Calculated properties

optB88-vdW//PBE0-D3(BJ) gives the gas-phase reaction cyclo[C(CCH)CHCHCHCHCH] → cyclo[C(CCH)CHCHCCHCH] + H (remark: not checked against measurements) an enthalpy of reaction at 298 K of 463.0 kJ/mol.
PBE0-D3(BJ)//ωB97X-D3(BJ) gives gas-phase abstraction from Ga(C2H5)3 by OH to form Ga(CH3CH)(C2H5)2 and H2O a ΔH_rxn at 298 K of -100.3 kJ/mol.
PW6B95-D3(BJ)//ωB97X-D3(BJ) predicts that the gas-phase abstraction Pt(MeCp)(CH3)3 + CH3 → Pt(MeCp)(CH2)(CH3)2 + CH4 (remark: the same calculation in ωB97M-V missed its lab check on transition metals' reaction enthalpies) has a ΔH_rxn at 298 K of -25.9 kJ/mol.
CCSD(T)//PBE0-D3(BJ) predicts that the gas-phase reaction Ta(tBu)F4 → TaHF4 + Me2C=CH2 (remark: not checked against measurements) has an enthalpy of reaction at 298 K of 118.5 kJ/mol.
ωB97M(2)//PBE0-D3(BJ) predicts that the gas-phase reaction Ir(EtCp)(chd) → Ir(CH3)(chd) + cyclo[C(CH2)CHCHCHCH] (chd: 1,3-cyclohexadiene) (remark: not checked against measurements) has an enthalpy of reaction at 298 K of 369.8 kJ/mol.
r2SCAN+rVV10//PBE0-D3(BJ) gives the gas-phase reaction NbH3Cp2 → NbH3Cp + Cp (remark: not checked against measurements) an enthalpy of reaction at 298 K of 455.2 kJ/mol.
ωB97M-V//PBE0-D3(BJ) gives the gas-phase reaction IrI3 + SiH4 → IrHI2 + SiH3I (remark: not checked against measurements; a ground state's spin is unsure) an enthalpy of reaction at 298 K of -44.4 kJ/mol, a Gibbs free energy of reaction at 298 K and 1 bar of -50 kJ/mol, a Gibbs free energy of reaction at 500 K and 1 bar of -55 kJ/mol and a Gibbs free energy of reaction at 700 K and 1 bar of -60 kJ/mol.
r2SCAN-D4//PBE0-D3(BJ) gives the gas-phase reaction Cu(hfac)(vtms) → Cu(hfac) + vtms (hfac: hexafluoroacetylacetonate, vtms: vinyltrimethylsilane, SiC5H12) (remark: not checked against measurements) an enthalpy of reaction at 298 K of 215.1 kJ/mol.
CCSD(T)//ωB97X-D3(BJ) gives the addition channel of the gas-phase MoO2I2 + SiH4 reaction leading to Mo(SiH3O)(OH)I2 (remark: not checked against measurements) a ΔH_rxn at 298 K of -51.4 kJ/mol.
r2SCAN+rVV10//PBE0-D3(BJ) predicts that the gas-phase reaction MoBr3 → MoBr2 + Br (remark: not checked against measurements) has an enthalpy of reaction at 298 K of 334.3 kJ/mol.
r2SCAN-D4//PBE0-D3(BJ) gives the gas-phase reaction SeH(vinyl) → Se + C2H4 (remark: not checked against measurements) an enthalpy of reaction at 298 K of 171.1 kJ/mol.
CCSD(T)//PBE0-D3(BJ) gives the gas-phase reaction BMe2(NEtMe) → BMe2(NHMe) + C2H4 (remark: not checked against measurements) an enthalpy of reaction at 298 K of 71.8 kJ/mol.